Simulation summary

Formula & Space group & System & Method & Computed band gap [eV] & experiment \\
\hline
CsPtF6 & No. 166 & - & GGA-PBEsol & 0.00 & - \\
Pd5S & P-1 & - & GGA-PBEsol & 0.00 & - \\
In2ZrSe3 & No. 11 & isolated sheet, 2 layers & rVV10 & 0.15 & - \\
ScZr2Zn6 & No. 191 & (10-10) face, 19.2 Å film & vdW-DF2 & 0.00 & - \\
SrPt2InSb & No. 11 & (010) face, 9.0 Å film & HSE06 hybrid DFT & 0.00 & - \\
Sr2Cu & No. 140 & (101) face, 7.7 Å film & HSE06 hybrid DFT & 0.00 & - \\
NiCo2Se4 & No. 12 & (010) face, 5.3 Å film & GGA-PBEsol & 0.00 & - \\
La6Co2N & No. 12 & (010) face, 5.7 Å film & GGA-PBEsol & 0.00 & - \\
HfSn3Te4 & No. 107 & - & HSEsol & 0.00 & - \\
LaYBC2 & No. 107 & - & HSE06 hybrid DFT & 0.00 & - \\
orthorhombic CoSe2 & - & - & PBEsol+DMFT & 0.00 & CoSe2 (pyrite, Pa-3): band gap 0 eV (a metal, no gap) \\
Cu2HfS3 & No. 11 & - & LDA (VWN) & 0.46 & - \\
Ta5W & No. 65 & (010) face, 13.8 Å film & HISS & 0.00 & - \\
NiCu2Si & No. 119 & (100) face, 7.2 Å film & HSE06 hybrid DFT & 0.00 & - \\
corundum-type Ti2O3 & No. 167 & - & r2SCAN meta-GGA & 0.00 & band gap 0.1 eV (α, approximate value) \\
SrBiO2Br & No. 11 & (010) face, 10.6 Å film & HSEsol & 4.13 & - \\
Ca6Pt5Ag & No. 65 & (010) face, 22.0 Å film & HSE06 hybrid DFT & 0.00 & - \\
At & No. 64 & isolated sheet, 3 layers & HSE06+D3 & 1.39 & - \\
Sc4ZrRu5 & P4/mmm & (110) surface, 4.5 Å film & GGA-PBEsol & 0.00 & - \\
Hf4BiAsP2 & P-6m2 & (11-20) surface, 9.3 Å film & HISS & 0.00 & - \\
monoclinic Y2O3 & - & (001) face, 5.6 Å film & HSE06 hybrid DFT & 2.21 & bulk Y2O3 (Ia-3): band gap 5.7 eV \\
Ca2Zn3In & No. 8 & (010) face, 9.1 Å film & HSE06 hybrid DFT & 0.00 & - \\
MgHgBeS3 & No. 156 & (11-20) face, 5.8 Å film & r2SCAN+rVV10 & 2.45 & - \\
ordered AlAs0.6Sb0.4 & No. 160 & (11-20) face, 4.1 Å film & GGA-PBEsol & 1.66 & - \\